Compound & Space group & Functional & Aggregate shear-wave velocity V$_{S}$ [km/s] & Θ$_{D}$ (elastic) [K] \\
\hline
H$_{6}$KMnNa & F$\bar{4}$3m & DFT-r2SCAN & 2.423 & 342.5 \\
AuFe$_{16}$Ir & C2/m & MACE-MPA-0 (machine-learned potential) & 2.879 & 413.2 \\
AsP$_{3}$Pd$_{2}$Sr & Imm2 & DFT-PBEsol & 2.286 & 283.1 \\
In3NAsSb & Cm & DFT-PBEsol & 2.009 & 229.7 \\